## orthorhombic rubidium vanadium bromide Rb₃V₂Br₇ (Cmmm)
r2SCAN+U results
maximum on-site magnetic moment: 2.53 μB
saturation magnetic polarisation J_s: 0.00 T
E(lowest non-FM order) − E(FM): -107 meV per magnetic atom

## orthorhombic antimony(III) oxyfluoride (P2₁2₁2₁)
r2SCAN meta-GGA results
formation energy ΔE_cp relative to the most competing phases: 27 meV per atom

## tetragonal cesium rubidium copper oxide CsRb₂CuO₂ (I4/mmm)
HSE06 hybrid DFT results
calculated E_g^dir: 2.68 eV
density: 4.29 g/cm3
formation energy ΔE_cp relative to the most competing phases: 28 meV per atom

## NaMnO2 (I41/amd)
r2SCAN+U results
bulk modulus B: 114 GPa